When a CoFeB2(100) slab (Pmn21) (6.0 Å film) is calculated with DFT (PBE), the work function is 5.0 eV.

When a TaZrN2(11-20) slab (P-6m2) (7.7 Å film) is calculated with DFT (PBE), the work function is 3.9 eV.